ZnSnSeTe (Amm2)
functional: LDA
remark: without LO-TO splitting
top optical phonon: 186 cm-1

Ru2Fe2Ti2ZrHf (P-4m2, #115)
functional: r²SCAN
remark: without LO-TO splitting
top optical phonon: 327 cm-1

BiSnCu (R-3m, #166)
functional: rVV10
remark: without LO-TO splitting
top optical phonon: 143 cm-1

NiFe5Mn2 (P4mm, #99)
functional: MEAM (force field)
remark: without LO-TO splitting
top optical phonon: 276 cm-1